compound & space group & case & method & result \\
\hline
Ti$_5$Al$_2$C$_3$ MAX phase & - & - & HSE12 & density of states within about 0.2 eV of the Fermi energy 0.209 states/eV per atom \\
Al2 Ge1 La2 Pb3 & P3m1 & uniaxial [11$\bar{2}$0] strain of -0.8% & SG4 & density of states within about 0.2 eV of the Fermi energy 0.543 states/eV per atom \\
Na2ScTiO4 & P2/m & +1.6% biaxial strain in the (001) plane & PBEsol & density of states within about 0.2 eV of the Fermi energy 0.381 states/eV per atom; spin polarization ratio near the Fermi energy 85.01 %; highest spin moment of any atom 0.746 μ_B; strain energy E$_s$ 4.812 meV/atom; avg. in-plane stress (+ = tension) 4.506 GPa \\
Ag2 Pt1 Ti1 & P4/mmm & - & vdW-DF-C09 & density of states within about 0.2 eV of the Fermi energy 1.028 states/eV per atom; mean carrier speed at the Fermi energy 2.974 10⁵ m/s; spin polarization ratio near the Fermi energy 31.90 %; highest spin moment of any atom 0.789 μ_B \\
Ir1 Mo1 Rh1 W1 & Pmmm & - & HSE06 & density of states within about 0.2 eV of the Fermi energy 0.334 states/eV per atom; mean carrier speed at the Fermi energy 9.080 10⁵ m/s \\
Pd2 Ru1 Sc4 Zn1 & R$\bar{3}$m & - & HSEsol & density of states within about 0.2 eV of the Fermi energy 0.430 states/eV per atom \\
Cu1 Ga2 Zn1 & Cmcm & - & MS0 & density of states within about 0.2 eV of the Fermi energy 0.243 states/eV per atom \\
ordered MnSn$_{0.5}$Ge$_{0.5}$ & I4mm & (001) in-plane biaxial strain of +2% & r2SCAN+SOC & density of states within about 0.2 eV of the Fermi energy 0.743 states/eV per atom; mean carrier speed at the Fermi energy 1.330 10⁵ m/s; strain energy E$_s$ 9.543 meV/atom; avg. in-plane stress (+ = tension) 4.888 GPa \\
Co4 Ni3 & I4/mmm & - & LDA & density of states within about 0.2 eV of the Fermi energy 1.181 states/eV per atom; spin polarization ratio near the Fermi energy -71.70 %; highest spin moment of any atom 1.590 μ_B \\
Co2 Hf3 Ni3 & P$\bar{6}$2m & - & AM05 & density of states within about 0.2 eV of the Fermi energy 0.702 states/eV per atom \\
Ge1 Hf2 & I4/mcm & - & HSE12s+SOC & density of states within about 0.2 eV of the Fermi energy 0.364 states/eV per atom \\
LaRhIn4Si2 & P4/mmm & - & r2SCAN+SOC & density of states within about 0.2 eV of the Fermi energy 0.291 states/eV per atom \\
La4SnSe3 & I4/mmm & -2.25% uniaxial strain along [110], other dimensions held & PBEsol & density of states within about 0.2 eV of the Fermi energy 0.433 states/eV per atom; strain energy E$_s$ 5.403 meV/atom; longitudinal stress in uniaxial tension (+) or compression (−) -2.670 GPa \\
copper(II) cyanamide & R$\bar{3}$m & uniaxial [0001] strain of -4.5% & TM & density of states within about 0.2 eV of the Fermi energy 0.462 states/eV per atom; mean carrier speed at the Fermi energy 4.070 10⁵ m/s; strain energy E$_s$ 17.80 meV/atom; longitudinal stress in uniaxial tension (+) or compression (−) -12.20 GPa \\
ordered Ga$_{1.5}$Al$_{0.5}$NSb & Pm & - & HSE06 & density of states within about 0.2 eV of the Fermi energy 0.129 states/eV per atom \\
Co1 Mo1 Ni1 Si6 & Imm2 & - & r2SCAN & density of states within about 0.2 eV of the Fermi energy 0.268 states/eV per atom \\